With r2SCAN meta-GGA, we obtain for half-Heusler MgCuSb (F-43m) a width of the hyperbolic energy window of 0.00 eV, a metric chroma (C*) of 5, a CIELAB L* of 74, a CIELAB a* of -1, a b* of -5 and a plasma energy (minimum over polarisation directions) of 2.20 eV.
With r2SCAN meta-GGA, we obtain for Sr2Hf(CN2)4 (C2/m) an average volume per atom of 16 A^3/atom.